Computed values

crystal; symmetry; functional; remark; formation enthalpy [eV/atom]
HfPt₂S₆; C2/m; PBE; doubtful: it includes the strain energy of another functional's geometry; -0.84
AgAuMn₂As₂; P4̄m2; PBEsol; -; 0.13
Al2InGa3N3As3; P31m; PBEsol; -; -0.33
YNi₂P₂; I4/mmm; vdW-DF; -; -0.93
NbTaSi4; Amm2; PBEsol; -; -0.43
YSc3InN5; Cm; PBEsol; -; -1.56
Cd₃STe₂; P3̄m1; optB88-vdW; doubtful: it includes the strain energy of another functional's geometry; -0.36
ordered ZnS₀.₅Se₀.₅; P3m1; LDA; -; -0.76